Within DFT (r2SCAN), Sc₅RhPt₄ (No. 123) is found to have an elastic constant C11 of 187 GPa, an elastic constant C12 of 140 GPa, an elastic constant C13 of 125 GPa, an elastic constant C33 of 205 GPa, an elastic constant C44 of 54.9 GPa and an elastic constant C66 of 55.9 GPa.

MgTi₈O₁₆ (No. 1) was studied in r2SCAN+U, where its elastic constant C11 equals 249 GPa, its elastic constant C12 equals 113 GPa, its elastic constant C13 equals 118 GPa, its elastic constant C22 equals 255 GPa, its elastic constant C23 equals 100 GPa and its elastic constant C33 equals 255 GPa.

La₄IrSn₈ (No. 25) was studied in DFT (r2SCAN), where its elastic constant C44 equals 30.2 GPa, its elastic constant C55 equals 31.4 GPa and its elastic constant C66 equals 45.1 GPa.

Within DFT (r2SCAN), Ni3Pt (P63/mmc) is found to have an elastic constant C11 of 339 GPa, an elastic constant C12 of 158 GPa, an elastic constant C13 of 126 GPa, an elastic constant C33 of 356 GPa and an elastic constant C44 of 58.2 GPa.